HSE06 on r2SCAN geometries run on amorphous 2:2:1 indium-gallium-zinc oxide, In atom (neighbours O at 2.08, 2.09, 2.18, 2.27, 2.27 and 2.27 Å; H at 2.35 Å; nearest metal In at 3.16 Å; 2.35 Å from the defect) at interstitial H (charge 0; as H on metal; nearest metals In at 2.3 Å, Ga at 2.3 Å, In at 2.4 Å, Ga at 2.4 Å and Ga at 2.9 Å) (remark: a learned potential made the glass; this method's Ga and In couplings were 30 to 70% too small in two measured radicals; the isotropic part lacks core polarization; this form is never the stable one in HSE06) finished: isotropic ¹¹⁵In hyperfine coupling = -132 MHz, principal ¹¹⁵In hyperfine value (smallest in size) = -128 MHz, principal ¹¹⁵In hyperfine value (middle in size) = -133 MHz, principal ¹¹⁵In hyperfine value (largest in size) = -135 MHz
r2SCAN run on a-In-Ga-O (cation ratio In:Ga = 1:5), In atom (neighbours O at 2.04, 2.06, 2.10, 2.18 and 2.30 Å; nearest metal Ga at 3.25 Å; 5.19 Å from the defect) at an O vacancy (charge +1; the missing O was bonded to 1 In and 2 Ga; nearest metals Ga at 1.5 Å, Ga at 2.0 Å, In at 2.5 Å, Ga at 3.3 Å and Ga at 3.6 Å) (remark: not checked against measurements; a learned potential made the glass; this method's Ga and In couplings were 30 to 70% too small in two measured radicals; the isotropic part lacks core polarization; this form is never the stable one in HSE06) finished: isotropic ¹¹⁵In hyperfine coupling = 154 MHz, principal ¹¹⁵In hyperfine value (smallest in size) = 151 MHz, principal ¹¹⁵In hyperfine value (middle in size) = 151 MHz, principal ¹¹⁵In hyperfine value (largest in size) = 160 MHz
r2SCAN run on amorphous 3:2:1 indium-gallium-zinc oxide, In atom (neighbours O at 2.08, 2.15, 2.21, 2.21 and 2.26 Å; nearest metal Zn at 3.33 Å; 5.16 Å from the defect) at an O vacancy (charge +1; the missing O was bonded to 2 In, 1 Ga and 1 Zn; nearest metals Ga at 2.0 Å, Zn at 2.5 Å, In at 2.7 Å, In at 3.1 Å and In at 3.6 Å) (remark: not checked against measurements; a learned potential made the glass; it may ionize in a larger cell; this method's Ga and In couplings were 30 to 70% too small in two measured radicals; the isotropic part lacks core polarization; this form is never the stable one in HSE06) finished: isotropic ¹¹⁵In hyperfine coupling = 340 MHz, principal ¹¹⁵In hyperfine value (smallest in size) = 335 MHz, principal ¹¹⁵In hyperfine value (middle in size) = 336 MHz, principal ¹¹⁵In hyperfine value (largest in size) = 350 MHz
HSE06 on r2SCAN geometries run on amorphous InGaZnO4 of low density (5.53 g/cm³), In atom (neighbours O at 2.05, 2.06, 2.19, 2.26, 2.30 and 2.52 Å; nearest metal In at 3.10 Å; 4.59 Å from the defect) at an O vacancy (charge +1; the missing O was bonded to 2 In and 1 Ga; nearest metals In at 1.9 Å, In at 2.2 Å, Ga at 2.9 Å, Ga at 3.2 Å and Zn at 3.2 Å) (remark: not checked against measurements; a learned potential made the glass; this method's Ga and In couplings were 30 to 70% too small in two measured radicals; the isotropic part lacks core polarization; this form is never the stable one in HSE06) finished: isotropic ¹¹⁵In hyperfine coupling = 27.3 MHz, principal ¹¹⁵In hyperfine value (smallest in size) = 26.8 MHz, principal ¹¹⁵In hyperfine value (middle in size) = 27.1 MHz, principal ¹¹⁵In hyperfine value (largest in size) = 27.9 MHz
LAK on r2SCAN geometries run on amorphous In-Ga-Zn oxide (In:Ga:Zn = 1:2:1), In atom (neighbours O at 2.04, 2.10, 2.15, 2.16 and 2.20 Å; nearest metal Ga at 3.01 Å; 3.77 Å from the defect) at an O vacancy (charge +1; the missing O was bonded to 1 Ga and 3 Zn; nearest metals Zn at 1.8 Å, Zn at 1.8 Å, Zn at 2.1 Å, Ga at 2.7 Å and In at 3.5 Å) (remark: not checked against measurements; a learned potential made the glass; it may ionize in a larger cell; the isotropic part lacks core polarization; this form is never the stable one in HSE06) finished: isotropic ¹¹⁵In hyperfine coupling = 85.0 MHz, principal ¹¹⁵In hyperfine value (smallest in size) = 84.0 MHz, principal ¹¹⁵In hyperfine value (middle in size) = 84.0 MHz, principal ¹¹⁵In hyperfine value (largest in size) = 86.0 MHz
HSE06 on r2SCAN geometries run on amorphous 4:2:3 indium-gallium-zinc oxide, In atom (neighbours O at 2.02, 2.06, 2.14, 2.15 and 2.25 Å; nearest metal In at 3.26 Å; 4.81 Å from the defect) at an O vacancy holding one H (charge 0; as H on metal; the missing O was bonded to 1 In, 1 Ga and 2 Zn; nearest metals In at 1.7 Å, In at 2.2 Å, In at 2.3 Å, Zn at 2.9 Å and Ga at 3.4 Å) (remark: not checked against measurements; a learned potential made the glass; this method's Ga and In couplings were 30 to 70% too small in two measured radicals; the isotropic part lacks core polarization; this form is never the stable one in HSE06) finished: isotropic ¹¹⁵In hyperfine coupling = 72.5 MHz, principal ¹¹⁵In hyperfine value (smallest in size) = 70.2 MHz, principal ¹¹⁵In hyperfine value (middle in size) = 70.5 MHz, principal ¹¹⁵In hyperfine value (largest in size) = 76.7 MHz
r2SCAN run on a-In-Zn-O (cation ratio In:Zn = 1:1), In atom (neighbours O at 2.11, 2.15, 2.26, 2.31 and 2.38 Å; nearest metal Zn at 2.92 Å; 5.19 Å from the defect) with the most spin in its sphere at an O vacancy holding one H (charge 0; as H on metal; the missing O was bonded to 2 In and 2 Zn; nearest metals In at 2.0 Å, Zn at 2.1 Å, In at 2.2 Å, Zn at 2.3 Å and Zn at 3.0 Å) (remark: not checked against measurements; a learned potential made the glass; it may ionize in a larger cell; this method's Ga and In couplings were 30 to 70% too small in two measured radicals; the isotropic part lacks core polarization; this form is never the stable one in HSE06) finished: isotropic ¹¹⁵In hyperfine coupling = 1910 MHz, principal ¹¹⁵In hyperfine value (smallest in size) = 1840 MHz, principal ¹¹⁵In hyperfine value (middle in size) = 1846 MHz, principal ¹¹⁵In hyperfine value (largest in size) = 2043 MHz
r2SCAN run on a-In-Zn-O (cation ratio In:Zn = 2:1), In atom (neighbours O at 2.08, 2.14, 2.15, 2.16, 2.19 and 2.54 Å; nearest metal In at 3.07 Å; 5.44 Å from the defect) at an O vacancy (charge +1; the missing O was bonded to 4 In; nearest metals In at 2.0 Å, In at 2.3 Å, In at 2.4 Å, In at 2.8 Å and Zn at 3.7 Å) (remark: not checked against measurements; a learned potential made the glass; the structure isn't a minimum in HSE06; it may ionize in a larger cell; this method's Ga and In couplings were 30 to 70% too small in two measured radicals; the isotropic part lacks core polarization; this form is never the stable one in HSE06) finished: isotropic ¹¹⁵In hyperfine coupling = 60.1 MHz, principal ¹¹⁵In hyperfine value (smallest in size) = 58.2 MHz, principal ¹¹⁵In hyperfine value (middle in size) = 58.3 MHz, principal ¹¹⁵In hyperfine value (largest in size) = 63.8 MHz
r2SCAN run on amorphous In-Zn oxide (In:Zn = 1:2), In atom (neighbours O at 2.07, 2.09, 2.18, 2.21 and 2.28 Å; nearest metal Zn at 3.08 Å; 5.03 Å from the defect) at an O vacancy (charge +1; the missing O was bonded to 3 In and 2 Zn; nearest metals Zn at 1.8 Å, In at 2.2 Å, In at 2.4 Å, Zn at 2.5 Å and In at 2.7 Å) (remark: not checked against measurements; a learned potential made the glass; it may ionize in a larger cell; this method's Ga and In couplings were 30 to 70% too small in two measured radicals; the isotropic part lacks core polarization; this form is never the stable one in HSE06) finished: isotropic ¹¹⁵In hyperfine coupling = 44.9 MHz, principal ¹¹⁵In hyperfine value (smallest in size) = 44.4 MHz, principal ¹¹⁵In hyperfine value (middle in size) = 44.6 MHz, principal ¹¹⁵In hyperfine value (largest in size) = 45.8 MHz
LAK on r2SCAN geometries run on amorphous 3:1:2 indium-gallium-zinc oxide, In atom (neighbours O at 2.09, 2.09, 2.15, 2.19 and 2.26 Å; nearest metal Zn at 2.96 Å; 4.9 Å from the defect) at an O vacancy (charge +1; the missing O was bonded to 2 In, 1 Ga and 1 Zn; nearest metals Ga at 1.8 Å, In at 2.2 Å, In at 2.6 Å, Zn at 2.7 Å and Ga at 3.7 Å) (remark: not checked against measurements; a learned potential made the glass; it may ionize in a larger cell; the isotropic part lacks core polarization; this form is never the stable one in HSE06) finished: isotropic ¹¹⁵In hyperfine coupling = 43.2 MHz, principal ¹¹⁵In hyperfine value (smallest in size) = 42.4 MHz, principal ¹¹⁵In hyperfine value (middle in size) = 42.5 MHz, principal ¹¹⁵In hyperfine value (largest in size) = 44.8 MHz
r2SCAN run on a-In-Ga-O (cation ratio In:Ga = 1:1), In atom (neighbours O at 2.14, 2.14, 2.16, 2.17, 2.23 and 2.28 Å; nearest metal In at 3.25 Å; 4.87 Å from the defect) at an O vacancy holding two H (charge +1; as H2; the missing O was bonded to 3 Ga; nearest metals Ga at 1.8 Å, Ga at 2.2 Å, Ga at 2.3 Å, Ga at 3.3 Å and In at 3.4 Å) (remark: not checked against measurements; a learned potential made the glass; it may ionize in a larger cell; this method's Ga and In couplings were 30 to 70% too small in two measured radicals; the isotropic part lacks core polarization; this form is never the stable one in HSE06) finished: isotropic ¹¹⁵In hyperfine coupling = 252 MHz, principal ¹¹⁵In hyperfine value (smallest in size) = 248 MHz, principal ¹¹⁵In hyperfine value (middle in size) = 249 MHz, principal ¹¹⁵In hyperfine value (largest in size) = 260 MHz
r2SCAN run on a-In-Zn-O (cation ratio In:Zn = 5:1), In atom (neighbours O at 2.10, 2.12, 2.19, 2.19 and 2.29 Å; nearest metal Zn at 3.01 Å; 3.67 Å from the defect) at an O vacancy (charge +1; the missing O was bonded to 4 In; nearest metals In at 1.9 Å, In at 2.1 Å, In at 2.4 Å, In at 2.9 Å and In at 3.7 Å) (remark: not checked against measurements; a learned potential made the glass; it may ionize in a larger cell; this method's Ga and In couplings were 30 to 70% too small in two measured radicals; the isotropic part lacks core polarization; this form is never the stable one in HSE06) finished: isotropic ¹¹⁵In hyperfine coupling = 72.0 MHz, principal ¹¹⁵In hyperfine value (smallest in size) = 71.3 MHz, principal ¹¹⁵In hyperfine value (middle in size) = 71.5 MHz, principal ¹¹⁵In hyperfine value (largest in size) = 73.2 MHz
LAK on r2SCAN geometries run on amorphous In-Ga-Zn oxide (In:Ga:Zn = 2:3:1), In atom (neighbours O at 2.06, 2.13, 2.14, 2.19, 2.26 and 2.53 Å; nearest metal Ga at 3.07 Å; 4.97 Å from the defect) at an O vacancy holding one H (charge 0; as H on metal; the missing O was bonded to 2 In and 2 Ga; nearest metals In at 1.7 Å, Zn at 1.8 Å, Ga at 2.2 Å, Ga at 3.2 Å and Ga at 3.6 Å) (remark: not checked against measurements; a learned potential made the glass; it may ionize in a larger cell; the isotropic part lacks core polarization; this form is never the stable one in HSE06) finished: isotropic ¹¹⁵In hyperfine coupling = 84.0 MHz, principal ¹¹⁵In hyperfine value (smallest in size) = 82.0 MHz, principal ¹¹⁵In hyperfine value (middle in size) = 83.0 MHz, principal ¹¹⁵In hyperfine value (largest in size) = 87.0 MHz
LAK on r2SCAN geometries run on amorphous 2:1:1 indium-gallium-zinc oxide, In atom (neighbours O at 2.08, 2.12, 2.15 and 2.28 Å; nearest metal Ga at 3.06 Å; 1.82 Å from the defect) with the most spin in its sphere at an O vacancy (charge +1; the missing O was bonded to 3 In; nearest metals In at 1.8 Å, In at 2.1 Å, In at 2.3 Å, In at 3.1 Å and Ga at 3.3 Å) (remark: not checked against measurements; a learned potential made the glass; it may ionize in a larger cell; the isotropic part lacks core polarization; this form is never the stable one in HSE06) finished: isotropic ¹¹⁵In hyperfine coupling = 3250 MHz, principal ¹¹⁵In hyperfine value (smallest in size) = 3177 MHz, principal ¹¹⁵In hyperfine value (middle in size) = 3179 MHz, principal ¹¹⁵In hyperfine value (largest in size) = 3394 MHz
HSE06 on r2SCAN geometries run on a-In-Ga-O (cation ratio In:Ga = 3:1), In atom (neighbours O at 2.02, 2.10, 2.16, 2.21 and 2.28 Å; nearest metal In at 2.97 Å; 4.62 Å from the defect) at an O vacancy (charge +1; the missing O was bonded to 2 In and 1 Ga; nearest metals Ga at 1.8 Å, In at 2.5 Å, In at 2.6 Å, Ga at 2.9 Å and In at 3.6 Å) (remark: not checked against measurements; a learned potential made the glass; it may ionize in a larger cell; this method's Ga and In couplings were 30 to 70% too small in two measured radicals; the isotropic part lacks core polarization; this form is never the stable one in HSE06) finished: isotropic ¹¹⁵In hyperfine coupling = 83.7 MHz, principal ¹¹⁵In hyperfine value (smallest in size) = 82.3 MHz, principal ¹¹⁵In hyperfine value (middle in size) = 82.5 MHz, principal ¹¹⁵In hyperfine value (largest in size) = 86.5 MHz
r2SCAN run on amorphous 1:4:1 indium-gallium-zinc oxide, In atom (neighbours O at 2.14, 2.15, 2.17, 2.19, 2.22 and 2.39 Å; nearest metal Ga at 3.04 Å; 4.05 Å from the defect) at an O vacancy holding two H (charge +1; as H2; the missing O was bonded to 1 In and 2 Ga; nearest metals Ga at 2.1 Å, In at 2.5 Å, Ga at 2.6 Å, Ga at 2.9 Å and Ga at 3.4 Å) (remark: not checked against measurements; a learned potential made the glass; this method's Ga and In couplings were 30 to 70% too small in two measured radicals; the isotropic part lacks core polarization; this form is never the stable one in HSE06) finished: isotropic ¹¹⁵In hyperfine coupling = 59.4 MHz, principal ¹¹⁵In hyperfine value (smallest in size) = 58.9 MHz, principal ¹¹⁵In hyperfine value (middle in size) = 59.4 MHz, principal ¹¹⁵In hyperfine value (largest in size) = 59.8 MHz
r2SCAN run on a-In-Ga-O (cation ratio In:Ga = 1:2), In atom (neighbours O at 2.10, 2.13, 2.15, 2.15 and 2.23 Å; nearest metal Ga at 3.18 Å; 3.82 Å from the defect) at an O vacancy holding one H (charge 0; as H on metal; the missing O was bonded to 3 In and 1 Ga; nearest metals Ga at 1.8 Å, In at 2.2 Å, In at 2.4 Å, In at 2.8 Å and Ga at 3.0 Å) (remark: not checked against measurements; a learned potential made the glass; this method's Ga and In couplings were 30 to 70% too small in two measured radicals; the isotropic part lacks core polarization; this form is never the stable one in HSE06) finished: isotropic ¹¹⁵In hyperfine coupling = 97.0 MHz, principal ¹¹⁵In hyperfine value (smallest in size) = 94.0 MHz, principal ¹¹⁵In hyperfine value (middle in size) = 95.0 MHz, principal ¹¹⁵In hyperfine value (largest in size) = 102 MHz
LAK on r2SCAN geometries run on amorphous 2:1:2 indium-gallium-zinc oxide, In atom (neighbours O at 2.08, 2.10, 2.23, 2.30, 2.33 and 2.52 Å; nearest metal Zn at 3.13 Å; 3.67 Å from the defect) at an O vacancy (charge +1; the missing O was bonded to 2 In and 2 Zn; nearest metals In at 2.3 Å, In at 2.3 Å, Zn at 2.7 Å, Zn at 3.1 Å and In at 3.7 Å) (remark: not checked against measurements; a learned potential made the glass; it may ionize in a larger cell; the isotropic part lacks core polarization; this form is never the stable one in HSE06) finished: isotropic ¹¹⁵In hyperfine coupling = 141 MHz, principal ¹¹⁵In hyperfine value (smallest in size) = 140 MHz, principal ¹¹⁵In hyperfine value (middle in size) = 141 MHz, principal ¹¹⁵In hyperfine value (largest in size) = 143 MHz
r2SCAN run on amorphous 1:1:2 indium-gallium-zinc oxide, In atom (neighbours O at 2.06, 2.08, 2.19 and 2.26 Å; H at 1.81 Å; nearest metal Zn at 2.85 Å; 1.81 Å from the defect) at an O vacancy holding two H (charge +1; as two H on metals; the missing O was bonded to 1 In and 3 Zn; nearest metals Zn at 1.8 Å, Zn at 2.1 Å, In at 2.1 Å, Zn at 2.6 Å and Zn at 3.5 Å) (remark: a learned potential made the glass; this method's Ga and In couplings were 30 to 70% too small in two measured radicals; the isotropic part lacks core polarization; this form is never the stable one in HSE06) finished: isotropic ¹¹⁵In hyperfine coupling = 277 MHz, principal ¹¹⁵In hyperfine value (smallest in size) = 247 MHz, principal ¹¹⁵In hyperfine value (middle in size) = 253 MHz, principal ¹¹⁵In hyperfine value (largest in size) = 333 MHz
r2SCAN run on amorphous 2:1:3 indium-gallium-zinc oxide, In atom (neighbours O at 2.12, 2.21, 2.22, 2.23, 2.29 and 2.31 Å; nearest metal Zn at 3.06 Å; 3.09 Å from the defect) at interstitial H (charge 0; as H on metal; nearest metals Zn at 1.7 Å, In at 2.0 Å, Zn at 2.8 Å, Zn at 2.9 Å and Zn at 3.0 Å) (remark: a learned potential made the glass; the structure isn't a minimum in HSE06; this method's Ga and In couplings were 30 to 70% too small in two measured radicals; the isotropic part lacks core polarization; this form is never the stable one in HSE06) finished: isotropic ¹¹⁵In hyperfine coupling = -35.9 MHz, principal ¹¹⁵In hyperfine value (smallest in size) = -35.0 MHz, principal ¹¹⁵In hyperfine value (middle in size) = -35.6 MHz, principal ¹¹⁵In hyperfine value (largest in size) = -36.9 MHz
LAK on r2SCAN geometries run on amorphous 3:1:1 indium-gallium-zinc oxide, In atom (neighbours O at 2.03, 2.16, 2.16, 2.16 and 2.20 Å; nearest metal In at 2.98 Å; 2.66 Å from the defect) at an O vacancy (charge +1; the missing O was bonded to 3 In; nearest metals In at 1.9 Å, In at 2.1 Å, In at 2.7 Å, Zn at 3.2 Å and In at 3.6 Å) (remark: not checked against measurements; a learned potential made the glass; the isotropic part lacks core polarization; this form is never the stable one in HSE06) finished: isotropic ¹¹⁵In hyperfine coupling = -21.7 MHz, principal ¹¹⁵In hyperfine value (smallest in size) = -20.7 MHz, principal ¹¹⁵In hyperfine value (middle in size) = -21.7 MHz, principal ¹¹⁵In hyperfine value (largest in size) = -22.6 MHz
LAK on r2SCAN geometries run on a-In-Ga-O (cation ratio In:Ga = 2:1), In atom (neighbours O at 2.11, 2.13, 2.15, 2.17 and 2.26 Å; nearest metal In at 3.16 Å; 4.7 Å from the defect) at an O vacancy (charge +1; the missing O was bonded to 3 In and 1 Ga; nearest metals In at 1.9 Å, In at 2.1 Å, Ga at 2.2 Å, In at 2.7 Å and Ga at 3.3 Å) (remark: not checked against measurements; a learned potential made the glass; the isotropic part lacks core polarization; this form is never the stable one in HSE06) finished: isotropic ¹¹⁵In hyperfine coupling = 37.9 MHz, principal ¹¹⁵In hyperfine value (smallest in size) = 36.4 MHz, principal ¹¹⁵In hyperfine value (middle in size) = 36.5 MHz, principal ¹¹⁵In hyperfine value (largest in size) = 40.7 MHz
HSE06 on r2SCAN geometries run on amorphous In-Zn oxide (In:Zn = 1:5), In atom (neighbours O at 2.04, 2.08, 2.12 and 2.13 Å; nearest metal Zn at 3.07 Å; 2.02 Å from the defect) at an O vacancy (charge +1; the missing O was bonded to 3 In; nearest metals In at 2.0 Å, In at 2.0 Å, In at 2.2 Å, Zn at 3.2 Å and Zn at 3.2 Å) (remark: not checked against measurements; a learned potential made the glass; it may ionize in a larger cell; this method's Ga and In couplings were 30 to 70% too small in two measured radicals; the isotropic part lacks core polarization; this form is never the stable one in HSE06) finished: isotropic ¹¹⁵In hyperfine coupling = 208 MHz, principal ¹¹⁵In hyperfine value (smallest in size) = 196 MHz, principal ¹¹⁵In hyperfine value (middle in size) = 199 MHz, principal ¹¹⁵In hyperfine value (largest in size) = 230 MHz
LAK on r2SCAN geometries run on amorphous In-Ga-Zn oxide (In:Ga:Zn = 1:3:2), In atom (neighbours O at 2.05, 2.19, 2.20, 2.20, 2.29 and 2.31 Å; nearest metal Zn at 2.96 Å; 3.79 Å from the defect) at an O vacancy (charge +1; the missing O was bonded to 2 Ga and 2 Zn; nearest metals Zn at 1.6 Å, Ga at 1.8 Å, Ga at 2.3 Å, Zn at 2.4 Å and Ga at 3.4 Å) (remark: not checked against measurements; a learned potential made the glass; the isotropic part lacks core polarization; this form is never the stable one in HSE06) finished: isotropic ¹¹⁵In hyperfine coupling = 37.0 MHz, principal ¹¹⁵In hyperfine value (smallest in size) = 36.2 MHz, principal ¹¹⁵In hyperfine value (middle in size) = 36.2 MHz, principal ¹¹⁵In hyperfine value (largest in size) = 38.4 MHz
LAK on r2SCAN geometries run on amorphous-phase In2O3, In atom (neighbours O at 2.07, 2.12, 2.17, 2.19 and 2.20 Å; nearest metal In at 3.19 Å; 3.43 Å from the defect) at an O vacancy (charge +1; the missing O was bonded to 4 In; nearest metals In at 2.0 Å, In at 2.2 Å, In at 2.3 Å, In at 2.7 Å and In at 3.4 Å) (remark: not checked against measurements; a learned potential made the glass; it may ionize in a larger cell; the isotropic part lacks core polarization; this form is never the stable one in HSE06) finished: isotropic ¹¹⁵In hyperfine coupling = 100 MHz, principal ¹¹⁵In hyperfine value (smallest in size) = 99.0 MHz, principal ¹¹⁵In hyperfine value (middle in size) = 100 MHz, principal ¹¹⁵In hyperfine value (largest in size) = 101 MHz